Simulation summary

The reaction Hf-O + H2 → Hf-H + H-O of one molecule with one Hf-O bond in glassy La2Hf2O7 (one scissile bond (1.98 Å, chosen for a low TS), attacked Hf center bound to 6 O, leaving-group O to 1 Hf and 2 La at 106° and 128° to the scissile bond) was studied in rev-vdW-DF2 on r²SCAN+rVV10 geometries (remark: the same calculation in r2SCAN+rVV10 missed its lab check on reaction energies; a learned potential made the glass; other bonds change too; the search is unsure in glasses with a metal; the attacked bond doesn't fully break; the energy may include a settling of the glass), where its product-state energy with the free molecule plus empty glass as the zero of energy (negative = more stable) equals 0.64 eV.
Within PBEsol, a lone Zn adatom at a square-microfaceted A step on Al(111) (remark: the same calculation in r2SCAN+rVV10 missed its lab check on metal adatoms) is found to have an adsorption energy at the base of the step, with respect to an isolated atom (negative means binding) of -1.607 eV.
Within RPBE//rev-vdW-DF2, splitting of chemisorbed AlF2 into adsorbed AlF and a fluorine adatom on Al-terminated Ni2Al3(10-11) is found to have an Ea from the adsorbed reactant of 0.40 eV.
a 2-atom Ag cluster on the β-Si3N4(10-10) surface with NH2 and NH groups at 4.5 and 4.5 per nm², respectively (minimum-energy surface-parallel geometry) was studied in r²SCAN+rVV10 (remark: may include a change of the surface itself), where its minimum Ag-Ag interatomic distance in the cluster equals 2.59 Å, its nearest-neighbor distance to a surface N atom equals 2.33 Å, its qB(cluster) equals -0.10 e, its net spin magnetization of the cluster by Hirshfeld partitioning equals 0.0 μB and its metal–support adhesion energy of the whole cluster, with the free cluster held in its adsorbed shape (positive if bound) equals 1.84 eV.